DFT results

DFT-HSE06 gives MgCd2Zn3Se6 in P31m (remark: doubtful: it includes the strain energy of another functional's geometry) an energy of mixing from MgZnSe2 and CdZnSe2 in the P3m1 structure of -0.619 meV/atom.